DFT results

PBEsol on HSE06 geometries gives the Zr–Sn complex (Zr_Hf–Sn_Hf) in monoclinic HfO2 (charge -1, spin 1/2, about C1 symmetry, nucleus: Zr with 7 O at 2.02 to 2.27 Å, part of the defect, 3.87 Å from the atom with the most spin) (remark: this charge is never the stable one; the isotropic part lacks core polarization) an axial ⁹¹Zr hyperfine coupling b (A∥ = a + 2b) of -1.13 MHz. r2SCAN on HSE06 geometries gives the N–Mg complex (N_O–Mg_Zr) in monoclinic ZrO2 (charge 0, spin 1/2, on the O site with 3 Zr at a mean 2.09 Å, about C1 symmetry, nucleus: Zr with 6 O at 2.05 to 2.31 Å and 1 N at 2.26 Å, 2.26 Å from the atom with the most spin) (remark: the isotropic part lacks core polarization; in a test radical the isotropic part was over 25% off the all-electron value) an axial ⁹¹Zr hyperfine coupling b (A∥ = a + 2b) of 0.65 MHz. PBEsol on HSE06 geometries gives an oxygen divacancy (V_O–V_O) in zircon-type ZrSiO4 (charge -1, spin 1/2, about C2 symmetry, nucleus: Zr with 6 O at 2.23 to 2.32 Å, with the most spin) (remark: hardly checked against measurements for such a metal; this charge is never the stable one; the orbital term is left out, and may be large; the isotropic part lacks core polarization) an axial ⁹¹Zr hyperfine coupling b (A∥ = a + 2b) of 18.9 MHz. DD-PBE0 on HSE06 geometries predicts that the Y–La complex (Y_Hf–La_Hf) in ordered Hf0.5Zr0.5O2 in Pc, No. 7 (polar orthorhombic phase, Hf and Zr in alternate (001) planes, charge -1, spin 1/2, about C1 symmetry, nucleus: Zr with 7 O at 2.04 to 2.30 Å, 4.04 Å from the atom with the most spin) (remark: this charge is never the stable one; the isotropic part lacks core polarization) has an axial ⁹¹Zr hyperfine coupling b (A∥ = a + 2b) of -5.42 MHz. DD-PBE0 on HSE06 geometries gives the Zr–Ca complex (Zr_Al–Ca_Al) in wurtzite AlN in P63mc, No. 186 (charge +1, spin 1/2, about C1 symmetry, nucleus: Zr with 4 N at 1.99 to 2.07 Å, part of the defect, 4.73 Å from the atom with the most spin) (remark: the isotropic part lacks core polarization) an axial ⁹¹Zr hyperfine coupling b (A∥ = a + 2b) of -0.06 MHz.